{"compound": "CdZn3Se4", "space_group": "P-43m, cubic", "method": "DFT-r2SCAN", "dimensionless Fröhlich hole–LO-phonon coupling strength": 0.97, "Fröhlich coupling constant αe": 0.40}
{"compound": "EuSnF7", "space_group": "P2_1, monoclinic", "method": "DFT-r2SCAN", "r.m.s. amplitude of vibration of europium parallel to the a axis at 298 K [Å]": 0.079, "Eu rms displacement from equilibrium along b, ⟨u_b²⟩^(1/2), at 298 K [Å]": 0.078, "Eu c-axis RMS displacement at 298 K [Å]": 0.076, "r.m.s. amplitude of vibration of tin parallel to the a axis at 298 K [Å]": 0.077, "Sn rms displacement from equilibrium along b, ⟨u_b²⟩^(1/2), at 298 K [Å]": 0.080, "Sn c-axis RMS displacement at 298 K [Å]": 0.073}
{"compound": "ZnS", "space_group": "P3m1, trigonal", "system": "absolute temperature 300 K", "method": "DFT-r2SCAN", "a-axis lattice thermal conductivity of a single 100 nm grain [W/(m K)]": 10, "lattice thermal conductivity along the b axis within a single 100 nm grain [W/(m K)]": 10, "c-axis lattice thermal conductivity of a single 100 nm grain [W/(m K)]": 8.1}
{"compound": "Ge3Si13", "space_group": "P1, triclinic", "system": "electron transport", "method": "r2SCAN + SOC", "remark": "The undoped crystal's own electrons and holes change the coefficient by 10 μV/K or more up to 10¹⁹ per cm³ at 900 K, and the second set's often at heavier doping and lower temperature too. Those values hang on the gap, and on giving electrons and holes the same relaxation time. r2SCAN usually makes a gap too narrow. HSE06 gives these bands a gap of 1.07 eV", "900 K Seebeck coefficient when doped to 1e+18 carriers per cubic centimeter [μV K⁻¹]": -206, "900 K Seebeck coefficient when doped to 1e+19 carriers per cubic centimeter [μV K⁻¹]": -431, "900 K Seebeck coefficient when doped to 1e+20 carriers per cubic centimeter [μV K⁻¹]": -258, "900 K Seebeck coefficient when doped to 1e+21 carriers per cubic centimeter [μV K⁻¹]": -100}
{"compound": "RbAuF4", "space_group": "I4/mcm", "system": "electrons", "method": "HSE06 + SOC", "highest power factor normalised by the relaxation time at room temperature [×10¹⁰ W/(m K² s)]": 9.5, "highest power factor normalised by the relaxation time at 600 K [×10¹⁰ W/(m K² s)]": 9.0, "highest power factor normalised by the relaxation time at 900 K [×10¹⁰ W/(m K² s)]": 7.2}
{"compound": "kyanite (Al2SiO5)", "system": "electron transport", "method": "HSE06 + SOC", "900 K Seebeck coefficient when doped to 1e+18 carriers per cubic centimeter [μV K⁻¹]": -522, "900 K Seebeck coefficient when doped to 1e+19 carriers per cubic centimeter [μV K⁻¹]": -326, "900 K Seebeck coefficient when doped to 1e+20 carriers per cubic centimeter [μV K⁻¹]": -146}
{"compound": "Zr3O3N2", "space_group": "Cmcm, orthorhombic", "system": "absolute temperature 300 K", "method": "DFT-r2SCAN", "third-order anharmonic force in classically sampled thermal configurations as a percent of the harmonic force": 12, "percentage contribution of four-phonon processes to the scattering of heat-carrying phonons": 5, "coherences' conductivity κC as a percentage of total lattice thermal conductivity": 3}
{"compound": "Bi2S3", "space_group": "C2/m, monoclinic", "system": "electron transport", "method": "r2SCAN + SOC", "remark": "The undoped crystal's own electrons and holes change the coefficient by 10 μV/K or more up to 10¹⁸ per cm³ at 600 K and up to 10¹⁹ at 900 K, and the second set's often at heavier doping and lower temperature too. Those values hang on the gap, and on giving electrons and holes the same relaxation time. r2SCAN usually makes a gap too narrow. HSE06 gives these bands a gap of 0.62 eV", "900 K Seebeck coefficient when doped to 1e+18 carriers per cubic centimeter [μV K⁻¹]": -168, "900 K Seebeck coefficient when doped to 1e+19 carriers per cubic centimeter [μV K⁻¹]": -237, "900 K Seebeck coefficient when doped to 1e+20 carriers per cubic centimeter [μV K⁻¹]": -145}
{"compound": "HfIr3B4", "space_group": "P6_3/m, hexagonal", "system": "electron transport", "method": "HSE06 + SOC", "600 K Seebeck coefficient when doped to 1e+18 carriers per cubic centimeter [μV K⁻¹]": 6, "600 K Seebeck coefficient when doped to 1e+19 carriers per cubic centimeter [μV K⁻¹]": 6, "600 K Seebeck coefficient when doped to 1e+20 carriers per cubic centimeter [μV K⁻¹]": 7, "600 K Seebeck coefficient when doped to 1e+21 carriers per cubic centimeter [μV K⁻¹]": 11}
{"compound": "orthorhombic Sr2Si", "space_group": "Pnma", "system": "holes", "method": "r2SCAN + SOC", "remark": "The undoped crystal's own electrons and holes change the coefficient by 10 μV/K or more up to 10¹⁸ per cm³ at 600 K and up to 10¹⁹ at 900 K, and the second set's often at heavier doping and lower temperature too. Those values, of which some even have their sign reversed, hang on the gap, and on giving electrons and holes the same relaxation time. r2SCAN usually makes a gap too narrow. HSE06 gives these bands a gap of 0.83 eV", "300 K Seebeck coefficient when doped to 1e+18 carriers per cubic centimeter [μV K⁻¹]": 535, "300 K Seebeck coefficient when doped to 1e+19 carriers per cubic centimeter [μV K⁻¹]": 341, "300 K Seebeck coefficient when doped to 1e+20 carriers per cubic centimeter [μV K⁻¹]": 168, "300 K Seebeck coefficient when doped to 1e+21 carriers per cubic centimeter [μV K⁻¹]": 44}
{"compound": "Ba2MnB6O12", "space_group": "R-3", "method": "r2SCAN+U and HSE06", "frequency of the most intense IR-active phonon [cm⁻¹]": 1413, "band strength A of the most intense IR absorption [km/mol]": 6858, "IR intensity summed over all modes [km/mol]": 16857, "largest ωLO among the polar modes [cm⁻¹]": 1531}
{"compound": "CaPtGeO6", "space_group": "P-31c, trigonal", "system": "absolute temperature 300 K", "method": "DFT-r2SCAN", "median speed of heat-carrying phonons along the lowest-κ direction [km s⁻¹]": 1.8, "median lifetime of phonons carrying heat along the worst-conducting direction [ps]": 15}
{"compound": "Li2CaTa2O7", "space_group": "Cmcm", "system": "holes", "method": "r2SCAN + SOC", "remark": "The holes are so heavy that they may hop rather than move in bands, which the calculation assumes", "highest power factor normalised by the relaxation time at room temperature [×10¹⁰ W/(m K² s)]": 15, "highest power factor normalised by the relaxation time at 600 K [×10¹⁰ W/(m K² s)]": 24, "highest power factor normalised by the relaxation time at 900 K [×10¹⁰ W/(m K² s)]": 27}
{"compound": "YTeO3(NO3)", "space_group": "Cmce, orthorhombic", "system": "electron transport", "method": "HSE06 + SOC", "remark": "The electrons are so heavy that they may hop rather than move in bands, which the calculation assumes", "highest power factor normalised by the relaxation time at room temperature [×10¹⁰ W/(m K² s)]": 5.6, "highest power factor normalised by the relaxation time at 600 K [×10¹⁰ W/(m K² s)]": 5.8, "highest power factor normalised by the relaxation time at 900 K [×10¹⁰ W/(m K² s)]": 5.6}
{"compound": "BaAgN", "space_group": "C2/m", "system": "at 300 K", "method": "r2SCAN+rVV10", "remark": "metallic, and in good metals electrons carry most of the heat; the lattice part leaves out scattering by electrons, so may be too high", "a-axis lattice thermal conductivity of a single 100 nm grain [W/(m K)]": 1.3, "lattice thermal conductivity along the b axis within a single 100 nm grain [W/(m K)]": 0.90, "c-axis lattice thermal conductivity of a single 100 nm grain [W/(m K)]": 0.68}
{"compound": "Gd2W2O9", "space_group": "P-1, triclinic", "system": "absolute temperature 600 K", "method": "DFT-r2SCAN", "phonon frequency below which 50% of the heat is carried [cm⁻¹]": 48, "phonon frequency below which 90% of the heat is carried [cm⁻¹]": 334}
{"compound": "Y2SnTe4", "space_group": "C2/m", "method": "HSE06 + SOC", "Seebeck coefficient along the maximum-conductivity direction at zero doping and T = 600 K [μV K⁻¹]": -338, "Seebeck coefficient along the maximum-conductivity direction at zero doping and T = 900 K [μV K⁻¹]": -259, "intrinsic Seebeck coefficient along the second most conductive axis at 600 K [μV K⁻¹]": -205, "intrinsic Seebeck coefficient along the second most conductive axis at 900 K [μV K⁻¹]": -114, "600 K undoped thermopower along the axis of third-highest σ [μV K⁻¹]": -102, "900 K undoped thermopower along the axis of third-highest σ [μV K⁻¹]": -97}
{"compound": "MoAlB MAB phase", "space_group": "Cmcm, orthorhombic", "method": "HSE06 + SOC", "undoped electrical conductivity over relaxation time along the a axis at room temperature [×10¹⁸ per Ω m s]": 360, "undoped electrical conductivity over relaxation time along the a axis at 600 K [×10¹⁸ per Ω m s]": 350, "undoped electrical conductivity over relaxation time along the a axis at 900 K [×10¹⁸ per Ω m s]": 350, "intrinsic electrical conductivity in the b direction divided by the relaxation time at room temperature [×10¹⁸ per Ω m s]": 48, "intrinsic electrical conductivity in the b direction divided by the relaxation time at 600 K [×10¹⁸ per Ω m s]": 49, "intrinsic electrical conductivity in the b direction divided by the relaxation time at 900 K [×10¹⁸ per Ω m s]": 52}
{"compound": "MnZrSnO6", "space_group": "P4_2nm, tetragonal", "system": "absolute temperature 600 K", "method": "r2SCAN+U", "phonon frequency below which 50% of the heat is carried [cm⁻¹]": 88, "phonon frequency below which 90% of the heat is carried [cm⁻¹]": 232}
{"compound": "NdPO4", "space_group": "P21/c", "method": "DFT-r2SCAN", "nearest-neighbour P–O distance [Å]": 1.53, "nearest-neighbour Nd–O distance [Å]": 2.44}
{"compound": "Ca2MgPt2", "space_group": "Immm, orthorhombic", "method": "PBEsol + SOC", "a-axis resistivity at room temperature [μΩ·cm]": 9.4, "b-axis resistivity at room temperature [μΩ·cm]": 12, "electrical resistivity along the c axis at room temperature [μΩ·cm]": 14}
{"compound": "rhombohedral P", "system": "absolute temperature 300 K", "method": "r2SCAN+rVV10", "remark": "metallic, and in good metals electrons carry most of the heat; the lattice part leaves out scattering by electrons, so may be too high", "κe at room temperature (Wiedemann–Franz, r2SCAN) [W/(m K)]": 19, "a-axis lattice thermal conductivity of a single 100 nm grain [W/(m K)]": 24, "lattice thermal conductivity along the b axis within a single 100 nm grain [W/(m K)]": 24, "c-axis lattice thermal conductivity of a single 100 nm grain [W/(m K)]": 6.9}
{"compound": "Ca2MgSn3Te6", "space_group": "C2/m, monoclinic", "method": "r2SCAN+rVV10", "Ca-projected mean phonon frequency [cm⁻¹]": 160, "Mg-projected mean phonon frequency [cm⁻¹]": 145, "Sn-projected mean phonon frequency [cm⁻¹]": 74, "Te-projected mean phonon frequency [cm⁻¹]": 85}
{"compound": "Bi-IV", "method": "PBEsol + SOC", "energy of the highest-frequency phonon mode [meV]": 10}